Calculated properties

crystal & method & remark & formation energy [eV/atom] \\
\hline
amorphous S0.46As0.35Ge0.19 & r²SCAN+D3 & a learned potential made the glass & -0.111 \\
amorphous S0.46As0.33Sb0.21 & r²SCAN+D3 & a learned potential made the glass & -0.0767 \\
amorphous Te0.63Ge0.37 & r²SCAN+D3 & a learned potential made the glass & 0.0495 \\
amorphous Se0.697Te0.123Ga0.1Si0.08 & r²SCAN+D3 & a learned potential made the glass & -0.187 \\
amorphous Ge37As20Se43 & r²SCAN+D3 & a learned potential made the glass & -0.0699 \\
amorphous Se0.55Ge0.33As0.12 & r²SCAN+D3 & a learned potential made the glass & -0.123 \\
amorphous Si69La25Ti6 oxide & r2SCAN & a learned potential made the glass & -3.129 \\
amorphous Si0.88La0.12O1.94 & r2SCAN & a learned potential made the glass & -3.006 \\
amorphous As0.41Se0.41Ge0.18 & r²SCAN+D3 & a learned potential made the glass & -0.0401 \\
amorphous silicon aluminum tantalum oxynitride (Al/(Si+Al+Ta) = 0.36, Ta/(Si+Al+Ta) = 0.24, N/(N+O) = 0.37) & r2SCAN & a learned potential made the glass & -2.219 \\
amorphous Ge15Sb7S61.6Se16.4 & r²SCAN+D3 & a learned potential made the glass & -0.119 \\
amorphous Se0.66Ge0.34 & r²SCAN+D3 & a learned potential made the glass & -0.182 \\
amorphous Si79Ta21 oxynitride with 21% N & r2SCAN & a learned potential made the glass & -2.451 \\
amorphous Se0.77Si0.17Ga0.06 & r²SCAN+D3 & a learned potential made the glass & -0.251 \\
amorphous magnesium silicon oxynitride (Si/(Mg+Si) = 0.5, N/(N+O) = 0.21) & r2SCAN & a learned potential made the glass & -2.501 \\
amorphous Si78Ta16Al6 oxynitride with 34% N & r2SCAN & a learned potential made the glass & -2.188 \\